Simulation summary

[r²SCAN+rVV10] RbKLi2O2 in Pcca: shear modulus = 22 GPa, Young's modulus = 57 GPa